Calculated properties

wurtzite AlN in P63mc, B on Al's site next to B on Al's site, charge +1, spin 1/2, about C1 symmetry
functional: DD-PBE0 on HSE06 geometries
net spin on all the Al atoms: 0.01 electrons
net spin on all the B atoms: -0.01 electrons
net spin on all the N atoms: 0.99 electrons

sapphire (aluminum oxide), Ga at the Al position paired with a vacant Al site, defect charge 0, electron spin 3/2, point symmetry ~C1
functional: PBEsol on HSE06 geometries
remark: a state with opposed spins is lower; the ground state is unsure
net spin on all the Al atoms: -0.01 electrons
net spin on all the Ga atoms: 0.00 electrons
net spin on all the O atoms: 3.01 electrons